We ran DFT (r2SCAN) on monoclinic Ca3Zn2Ge2 in C2/m and found that its Ge quadrupolar coupling constant CQ (absolute value) is 68.6 MHz and its position of the highest-frequency peak in the germanium NQR spectrum is 11.4 MHz.

We ran r²SCAN+rVV10 on C14H10MnN6Ni in C2/m and found that its density is 1.68 g cm⁻³.

When tetragonal Fr2CaCl4 in I4/mmm is calculated with hybrid DFT (HSE06), the theoretical band gap Eg is 6.15 eV.

When monoclinic Ag2Ga5Al4 in C2/m is calculated with DFT (r2SCAN), the average volume per atom is 17.5 Å3/atom.